Compound	Space group	System	Functional	Remark	Result
pyrochlore O₇Sc₂Si₂	Fd3̄m	N interstitial	r2SCAN, against HSE06's band edges	-	donor transition level below the conduction band minimum 3.85 eV; energy of the defect's acceptor level (E_VBM = 0) 2.59 eV; trap depth of the deepest defect level, relative to the nearest band edge 2.59 eV
Ag₃S₄Sb	Pmn2₁	Zn interstitial	r2SCAN, against HSE06's band edges	-	donor transition level below the conduction band minimum 0.49 eV; trap depth of the deepest defect level, relative to the nearest band edge 0.55 eV
Bi₂OSe₂	P4/nmm	substitutional Zn on the Bi site	r2SCAN+rVV10, against HSE06's band edges	-	donor transition level below the conduction band minimum 0.98 eV; energy of the defect's acceptor level (E_VBM = 0) 0.12 eV; trap depth of the deepest defect level, relative to the nearest band edge 0.12 eV
CdP₄Si₂Zn	I4̄	substitutional Ag on the Zn site	r2SCAN, against HSE06's band edges	-	donor transition level below the conduction band minimum 1.91 eV; energy of the defect's acceptor level (E_VBM = 0) 0.69 eV; trap depth of the deepest defect level, relative to the nearest band edge 0.69 eV; defect PL peak position 1.34 eV; classical capture barrier height in the configuration coordinate diagram 4.60 eV
As₄BeSi₂Zn	I4̄	substitutional Ni on the Si site	r2SCAN, against HSE06's band edges	-	donor transition level below the conduction band minimum 1.51 eV; energy of the defect's acceptor level (E_VBM = 0) 0.76 eV; trap depth of the deepest defect level, relative to the nearest band edge 0.76 eV; defect PL peak position 0.83 eV; classical capture barrier height in the configuration coordinate diagram 1.08 eV
Cu2ZnSnS4	I-42m	interstitial C	r2SCAN, against HSE06's band edges	-	donor transition level below the conduction band minimum 0.93 eV; trap depth of the deepest defect level, relative to the nearest band edge 0.23 eV
GeIn₄S₄	Pa3̄	substitutional P on the Ge site	a hydrogen-like model (on r2SCAN's band mass)	a hydrogen-like estimate	donor transition level below the conduction band minimum 0.02 eV; trap depth of the deepest defect level, relative to the nearest band edge 0.02 eV
tetragonal SiS2	I-42d	N on Si's site	r2SCAN, against HSE06's band edges	-	donor transition level below the conduction band minimum 3.00 eV; energy of the defect's acceptor level (E_VBM = 0) 2.07 eV; trap depth of the deepest defect level, relative to the nearest band edge 2.07 eV
AsS₂Sb₂	C2/m	Na interstitial	r2SCAN+rVV10, against HSE06's band edges	-	donor transition level below the conduction band minimum 0.07 eV; energy of the defect's acceptor level (E_VBM = 0) 0.57 eV; trap depth of the deepest defect level, relative to the nearest band edge 0.07 eV
Al₂HfO₅	Cmcm	substitutional Ni on the Al site	r2SCAN, against HSE06's band edges	-	donor transition level below the conduction band minimum 4.84 eV; energy of the defect's acceptor level (E_VBM = 0) 2.32 eV; trap depth of the deepest defect level, relative to the nearest band edge 2.32 eV
Si₁₉Te₈	R3c	substitutional Sb on the Te site	r2SCAN, against HSE06's band edges	-	donor transition level below the conduction band minimum 1.03 eV; trap depth of the deepest defect level, relative to the nearest band edge 0.38 eV; E_A − E_V of the dopant 0.38 eV
beta-Al₂O₅Ti	-	substitutional Ge on the Ti site	r2SCAN, against HSE06's band edges	-	donor transition level below the conduction band minimum 4.09 eV; trap depth of the deepest defect level, relative to the nearest band edge 0.66 eV